PBEsol run on BaHfN2 (P4/nmm) finished: V/N = 17.5 Å³/atom
r2SCAN run on polar orthorhombic HfO2 (Pca2_1), uniaxial [001] strain of -0.75% finished: average electron effective mass = 1.90 mₑ
HSE06 run on In2CuAu3 (P3m1), lattice fixed to that of Au3AgIn2 finished: calculated energy band gap = 0.00 eV
RPA@PBEsol run on Al2CoIr (P4/mmm) (remark: doubtful: it includes the strain energy of another functional's geometry) finished: formation energy per atom = -0.75 eV/atom
BEEF-vdW run on LiSmPd2P2 (P-3m1) (remark: doubtful: it includes the strain energy of another functional's geometry) finished: formation energy per atom = -0.83 eV/atom
vdW-DF-cx run on Zr3SSe3Te2 (P3m1), +2.4% biaxial strain parallel to (0001) finished: DOS near EF (about ±0.2 eV) = 0.225 states/eV per atom, elastic strain energy = 9.494 meV per atom, average in-plane stress (σxx + σyy)/2 (tensile > 0) = 2.533 GPa
r2SCAN run on W3Mo3Si2 (R32), +1% biaxial strain parallel to (0001) finished: lattice constant a = 6.998 Å, cell parameter along the c axis = 8.412 Å, ρ = 12.51 g cm⁻³, average nearest-neighbor distance = 2.526 Å, minimum first-shell coordination distance d_min of W = 2.459 Å, longest W–X distance (X = first-shell neighbor) = 3.028 Å
PBEsol run on Zn2MoTi2Zr (Cmmm), uniaxial [001] strain of +3% finished: DOS near EF (about ±0.2 eV) = 0.876 states/eV per atom, elastic strain energy = 3.941 meV per atom, applied uniaxial stress (σ > 0 for tension) = 2.258 GPa
SevenNet-0 (machine-learned potential) run on PbCrF6 (R-3m) finished: V/N = 13.4 Å³/atom
HSE06 run on Pt2La3N3P2 (I4/mmm) finished: formation energy per atom = -1.19 eV/atom
optB86b-vdW run on Fe6BN2 (P-31m), at 15 GPa finished: DOS near EF (about ±0.2 eV) = 1.143 states/eV per atom, spin polarization near the Fermi level = -46.75 %, max. atomic spin moment ms = 1.375 μB
PBEsol run on InNb3O9 (P6mm) finished: formation energy per atom = -2.20 eV/atom